- Ta5Ge3 [I4/mcm], As substituting for Ge (10-fold site), 16.7% As: r²SCAN DOS near EF (about ±0.4 eV) 0.405 states/eV per atom
- SnSi2Ge3 [P3m1], In substituting for Sn, 1 in 4: r²SCAN DOS near EF (about ±0.4 eV) 0.087 states/eV per atom
- CoTiZrSi₂ [I-4m2, tetragonal], neutral cobalt antisite on the silicon site, periodic cell with 25 atoms: PBEsol DOS near EF (about ±0.4 eV) 0.752 states/eV per atom
- Ni₃Pt₃CoPd [P-4m2, tetragonal], platinum-site copper (next to 4 Ni, 4 Pd and 4 Pt), doped with 8.33% copper: PW91 DOS near EF (about ±0.4 eV) 1.238 states/eV per atom, electron spin polarization in an energy window around EF -49.76 %, net μ_spin per cell 20.93 Bohr magnetons, maximum local spin moment 1.913 Bohr magnetons